crystal	symmetry	case	method	remark	result
Li6SnWS8	P-42m, no. 111	-	PBE	-	heat of formation -0.89 eV atom⁻¹
GeSi3	P-4m2, no. 115	in the unit cell of SnSi3	PBEsol	-	average nearest-neighbor distance 2.462 Å; average of the 4 shortest interatomic distances from the Ge site 2.489 Å
V2S3Se	-	freestanding sheet, in-plane ε_xx = ε_yy = +4%	r2SCAN	-	net spin moment 0.33 μB/atom
MnFe2Co	P3m1, no. 156	-	MACE-MPA-0 (machine-learned potential)	-	polycrystalline shear modulus in the Voigt-Reuss-Hill approximation 74.51 GPa; aggregate Young's modulus Y (VRH) 187.2 GPa; elastic stiffness c11 260.0 GPa; elastic stiffness c12 105.3 GPa; elastic stiffness c13 26.96 GPa; elastic stiffness c33 312.5 GPa
Nb2TaGeO8	Pmm2, no. 25	pressurized to 2 GPa	PET-MAD-S 1.6 (machine-learned potential)	-	volume 10.6 Å³/atom
Sr2TiSnO6	I4/m, no. 87	(100) biaxial strain, ε = -3%	rigid-ion Morse (force field)	doubtful	volume 12.2 Å³/atom
PbPSe3	-	freestanding sheet, in the unit cell of PbPTe3	HSE06@PBE	-	calculated band gap 1.70 eV
HfSn2Te3S2Se	-	freestanding sheet, in-plane ε_xx = ε_yy = -0.5%	PBE	-	workfunction 5.43 eV
MgScGaSnN4	Pm, no. 6	(100) biaxial strain, ε = +1.2%	PBE	-	volume 13.9 Å³/atom
NbSi	Cmmm, no. 65	-	WC	without LO-TO splitting	ω_max(Γ) 407 cm⁻¹
Ba3ZnP2S	P4/mmm, no. 123	pressurized to 1 GPa	PBE+D3(BJ)	-	lowest ω_opt(Γ) (< 0 if imaginary) 18.94 cm⁻¹
BaSr2Sn3O9	P-3m1	-	PBE	-	heat of formation -2.04 eV atom⁻¹